DFT (r2SCAN) gives the 13 O atoms (those within 4 Å of the defect) at an O vacancy holding one H (charge +1; as H on metal; the missing O was bonded to 4 In; nearest metals In at 2.1 Å, In at 2.3 Å, In at 2.3 Å, In at 2.5 Å and Ga at 3.5 Å) in amorphous In-Ga-Zn oxide (In:Ga:Zn = 3:1:2) (remark: not checked against measurements; a learned potential made the glass; without the cell's charged background, about 0.2 eV higher per unit of positive charge) an initial-state ⟨E_B(defect) − E_B(no defect)⟩ for the O 1s level of the same atoms of 0.18 eV.
DFT (r2SCAN) gives the 84 O atoms in amorphous In-Ga-Zn oxide (In:Ga:Zn = 1:3:6) (defect-free, quenched sample 2) (remark: not checked against measurements; a learned potential made the glass) an initial-state contribution to the oxygen 1s binding-energy shift, averaged over the 5 sites bonded to 2 gallium and 1 zinc atoms and referenced to the average of all oxygen sites of 0.10 eV, an initial-state contribution to the oxygen 1s binding-energy shift, averaged over the 6 sites bonded to 2 gallium and 2 zinc atoms and referenced to the average of all oxygen sites of 0.28 eV, an initial-state contribution to the oxygen 1s binding-energy shift, averaged over the 12 sites bonded to 1 gallium and 2 zinc atoms and referenced to the average of all oxygen sites of -0.33 eV, an initial-state contribution to the oxygen 1s binding-energy shift, averaged over the 19 sites bonded to 1 gallium and 3 zinc atoms and referenced to the average of all oxygen sites of 0.13 eV, an initial-state contribution to the oxygen 1s binding-energy shift, averaged over the 3 sites bonded to 2 indium and 2 zinc atoms and referenced to the average of all oxygen sites of 0.11 eV and an initial-state ⟨ΔE_B⟩ for O 1s (6 sites coordinated by 1 In, 1 Ga and 1 Zn, relative to ⟨E_B⟩ of all O sites) of -0.28 eV.
PBEsol on HSE06 geometries gives the model's 2 O atoms bonded to two Al and one In in the amorphous Al2O3 in a stack of bilayer of a-Al₂O₃ on top of a-InGa₃Zn₂O₈ (remark: atoms' shifts narrowly missed their lab check; one small model of the interface; includes this model's interface dipole) a mean initial-state O 1s BE shift vs. the mean line inside the a-InGa₃Zn₂O₈ of -0.71 eV, a lowest value of the initial-state O 1s core-level shift (CLS) with the mean line inside the a-InGa₃Zn₂O₈ layer taken as zero of -0.75 eV and an upper end of the range of initial-state O 1s binding-energy shifts from the average line inside the a-InGa₃Zn₂O₈ of -0.67 eV.
DFT (r2SCAN) predicts that the 15 O atoms (those within 4 Å of the defect) at an O vacancy (charge +2; the missing O was bonded to 3 Ga; nearest metals Ga at 2.1 Å, Ga at 2.4 Å, Ga at 3.0 Å, Ga at 3.2 Å and Ga at 3.5 Å) in a-Ga₂O₃ (remark: not checked against measurements; a learned potential made the glass; the structure isn't a minimum in HSE06; includes a lasting rearrangement of the glass; without the cell's charged background, about 0.2 eV higher per unit of positive charge) has an initial-state ⟨E_B(defect) − E_B(no defect)⟩ for the O 1s level of the same atoms of 0.10 eV.
DFT (r2SCAN) gives the 19 O atoms (those within 4 Å of the defect) at an O vacancy holding one H (charge -1; as H on metal; the missing O was bonded to 3 Ga; nearest metals Ga at 1.6 Å, In at 1.8 Å, Ga at 2.1 Å, Ga at 3.1 Å and Ga at 3.4 Å) in amorphous oxide of In and Ga in the atomic ratio 1:5 (remark: not checked against measurements; a learned potential made the glass; metals trap two of the electrons, and in HSE06 such forms are almost never as stable as charge +1; without the cell's charged background, about 0.2 eV higher per unit of positive charge) an initial-state ⟨E_B(defect) − E_B(no defect)⟩ for the O 1s level of the same atoms of -0.12 eV.
PBEsol on r2SCAN geometries predicts that the model's 11 O atoms bonded to three Zr and one Ti in the monoclinic ZrO2(010) in a stack of monoclinic ZrO2(010) between TiN(001) electrodes (remark: atoms' shifts narrowly missed their lab check; one small model of the interface; the stack has a lower, rebuilt form; the stack's own moments are left out; the shift's zero is unsure by a few tenths of an eV) has a mean O 1s binding energy shift in the initial-state approximation with respect to the average line position in monoclinic ZrO₂(010) at 3 to 5.5 Å from the metal of 0.35 eV, an O 1s ΔBE (initial state, minimum, ref. mean BE in m-ZrO₂(010) at 3–5.5 Å from the metal) of 0.15 eV and a highest O 1s binding-energy shift in the initial-state approximation, referenced to the average 3–5.5 Å from the metal in monoclinic ZrO₂(010) of 0.57 eV.
DFT (r2SCAN) predicts that the 11 O atoms (those within 4 Å of the defect) at interstitial H (charge -1; as H on metal; nearest metals Zn at 1.7 Å, In at 2.0 Å, Ga at 2.5 Å, Zn at 3.0 Å and In at 3.1 Å) in amorphous In-Ga-Zn oxide (In:Ga:Zn = 4:2:3) (remark: not checked against measurements; a learned potential made the glass; usually not the lowest form at this charge; includes a lasting rearrangement of the glass; without the cell's charged background, about 0.2 eV higher per unit of positive charge) has an initial-state ⟨E_B(defect) − E_B(no defect)⟩ for the O 1s level of the same atoms of -0.19 eV.
DFT (r2SCAN) predicts that the 12 O atoms (those within 4 Å of the defect) at an O vacancy holding one H (charge +1; as H on metal; the missing O was bonded to 1 In and 3 Zn; nearest metals Zn at 1.8 Å, Zn at 2.0 Å, In at 2.2 Å, Zn at 2.6 Å and Ga at 3.3 Å) in a-InGaZnO₄ (remark: not checked against measurements; a learned potential made the glass; without the cell's charged background, about 0.2 eV higher per unit of positive charge) has an initial-state ⟨E_B(defect) − E_B(no defect)⟩ for the O 1s level of the same atoms of 0.21 eV.
DFT (r2SCAN) gives the 12 O atoms (those within 4 Å of the defect) at an O vacancy (charge 0; the missing O was bonded to 1 Ga and 3 Zn; nearest metals Zn at 1.5 Å, Ga at 1.7 Å, Zn at 1.8 Å, Zn at 2.5 Å and Ga at 3.3 Å) in amorphous oxide of Ga and Zn in the atomic ratio 1:1 (remark: not checked against measurements; a learned potential made the glass) an initial-state ⟨E_B(defect) − E_B(no defect)⟩ for the O 1s level of the same atoms of -0.09 eV.
DFT (r2SCAN) gives the 11 non-hydroxyl O atoms (those within 4 Å of the defect) at interstitial H (charge -1; as a hydroxyl; nearest metals Ga at 2.4 Å, In at 2.8 Å, In at 3.0 Å, In at 3.1 Å and In at 3.1 Å) in amorphous In-Ga-Zn-O (In:Ga:Zn = 10:1:1) (remark: not checked against measurements; a learned potential made the glass; metals trap two of the electrons, and in HSE06 such forms are almost never as stable as charge +1; includes a lasting rearrangement of the glass; without the cell's charged background, about 0.2 eV higher per unit of positive charge) an initial-state ⟨E_B(defect) − E_B(no defect)⟩ for the O 1s level of the same atoms of -0.06 eV.
DFT (r2SCAN) predicts that the 12 non-hydroxyl O atoms (those within 4 Å of the defect) at interstitial H (charge -1; as a hydroxyl; nearest metals Ga at 2.3 Å, In at 2.5 Å, Ga at 2.6 Å, In at 2.8 Å and Ga at 2.9 Å) in amorphous In-Ga-Zn-O (In:Ga:Zn = 1:2:1) (remark: not checked against measurements; a learned potential made the glass; it may ionize in a larger cell; metals trap two of the electrons, and in HSE06 such forms are almost never as stable as charge +1; includes a lasting rearrangement of the glass; without the cell's charged background, about 0.2 eV higher per unit of positive charge) has an initial-state ⟨E_B(defect) − E_B(no defect)⟩ for the O 1s level of the same atoms of -0.12 eV.
PBEsol on HSE06 geometries predicts that the model's 5 O atoms bonded to two In and two Zn in the amorphous InGaZnO4 in a stack of bilayer of a-Al₂O₃ on top of a-InGaZnO₄ (remark: atoms' shifts narrowly missed their lab check; one small model of the interface) has a mean initial-state O 1s BE shift vs. the mean line inside the a-InGaZnO₄ of -0.12 eV, a lowest value of the initial-state O 1s core-level shift (CLS) with the mean line inside the a-InGaZnO₄ layer taken as zero of -0.25 eV and an upper end of the range of initial-state O 1s binding-energy shifts from the average line inside the a-InGaZnO₄ of 0.09 eV.
DFT (r2SCAN) predicts that the 12 non-hydroxyl O atoms (those within 4 Å of the defect) at interstitial H (charge -1; as a hydroxyl; nearest metals Zn at 2.3 Å, In at 2.5 Å, In at 2.6 Å, In at 2.6 Å and In at 2.8 Å) in amorphous In-Ga-Zn-O (In:Ga:Zn = 4:1:1) (remark: not checked against measurements; a learned potential made the glass; it may ionize in a larger cell; metals trap two of the electrons, and in HSE06 such forms are almost never as stable as charge +1; without the cell's charged background, about 0.2 eV higher per unit of positive charge) has an initial-state ⟨E_B(defect) − E_B(no defect)⟩ for the O 1s level of the same atoms of -0.02 eV.
PBEsol on HSE06 geometries gives the model's 2 O atoms bonded to two Hf in the amorphous HfO2 in a stack of bilayer of a-HfO₂ on top of a-SiO₂ (remark: atoms' shifts narrowly missed their lab check; one small model of the interface) a mean initial-state O 1s BE shift vs. the mean line inside the a-HfO₂ of -0.42 eV, a lowest value of the initial-state O 1s core-level shift (CLS) with the mean line inside the a-HfO₂ layer taken as zero of -0.62 eV and an upper end of the range of initial-state O 1s binding-energy shifts from the average line inside the a-HfO₂ of -0.21 eV.
DFT (r2SCAN) gives the 14 O atoms (those within 4 Å of the defect) at an O vacancy (charge +2; the missing O was bonded to 1 In and 2 Ga; nearest metals Ga at 2.1 Å, In at 2.3 Å, Ga at 2.8 Å, In at 3.4 Å and Ga at 3.4 Å) in amorphous In-Ga oxide (In:Ga = 3:1) (remark: not checked against measurements; a learned potential made the glass; includes a lasting rearrangement of the glass; without the cell's charged background, about 0.2 eV higher per unit of positive charge) an initial-state ⟨E_B(defect) − E_B(no defect)⟩ for the O 1s level of the same atoms of 0.32 eV.
DFT (r2SCAN) predicts that the 98 O atoms in amorphous In-Ga-Zn-O (In:Ga:Zn = 3:1:1) (sample 1, generated by quenching, no defect introduced) (remark: not checked against measurements; a learned potential made the glass) has an initial-state contribution to the oxygen 1s binding-energy shift, averaged over the 3 sites bonded to 1 indium and 3 zinc atoms and referenced to the average of all oxygen sites of 0.01 eV.